formula, space group, functional, remark, heat of formation [eV per atom]
monoclinic NbMo2Se6, Cm, HSE06+D3(BJ), doubtful: it includes the strain energy of another functional's geometry, -0.8